{"compound": "4H-SiC (P63mc) with a substitutional Al concentration of 3.0×10²¹/cm³ (6.25% of C lattice sites)", "system": "neutral dopant in a periodic supercell, hexagonal site with 4 Si neighbors, undoped r2SCAN lattice parameters, 3m site symmetry, without SOC", "method": "HSE06 on r²SCAN geometries", "remark": "not checked against measurements; another form is close in energy, and other methods may prefer it", "calculated mean energy of the third-lowest minority-spin impurity band in the gap (above the valence band edge) [eV]": 2.89, "calculated bottom of the third-lowest minority-spin impurity band in the gap (above the valence band edge) [eV]": 1.77, "calculated top of the third-lowest minority-spin impurity band in the gap (above the valence band edge) [eV]": 3.61, "filling of the third-lowest minority-spin impurity band in the gap [%]": 22, "share on Al of the third-lowest minority-spin impurity band in the gap [%]": 24, "share on Al's neighbors of the third-lowest minority-spin impurity band in the gap [%]": 38}